scheelite-type OsRbO4 by r2SCAN meta-GGA → volume 19 A^3/atom
NiMoO$_{3}$ (space group P2$_{1}$/m) by r²SCAN+U → volume 11 A^3/atom
NiIrO$_{4}$ (space group Cmmm) by r²SCAN+U → volume 10 A^3/atom
Ga$_{2}$Sn$_{2}$O$_{6}$(N$_{2}$O$_{2}$) (space group Pnnm) by r²SCAN+rVV10 → volume 13 A^3/atom
ScAlP$_{2}$ (space group P3m1) by r²SCAN+rVV10 → volume 20 A^3/atom
ZrO(C2O4) (space group R-3m) by r²SCAN+rVV10 → volume 16 A^3/atom
SrSnO (space group P2$_{1}$/m) by r2SCAN meta-GGA → volume 24 A^3/atom
Ga$_{2}$Si (space group C2) by r2SCAN meta-GGA → volume 20 A^3/atom
ScFeAl$_{2}$ (space group Cmcm) by r2SCAN meta-GGA → volume 16 A^3/atom
Ta$_{2}$Au$_{2}$Ge (space group P4/m) by r2SCAN meta-GGA → volume 17 A^3/atom
V5Mn2Zn3 (space group Pmma) by r2SCAN meta-GGA → volume 14 A^3/atom
CaCuNiTe$_{3}$ (space group P2$_{1}$/m) by r2SCAN meta-GGA → volume 25 A^3/atom
Cu4TbAg4K5F32 (space group P4) by HSE06 hybrid DFT → volume 16 A^3/atom
Sn5Ge4 (space group P-3) by r2SCAN meta-GGA → volume 30 A^3/atom
Sn(NO$_{3}$)$_{2}$ (space group P2$_{1}$3) by r²SCAN+rVV10 → volume 13 A^3/atom
Sn$_{2}$MoO$_{4}$ (space group P2$_{1}$/c) by r²SCAN+rVV10 → volume 14 A^3/atom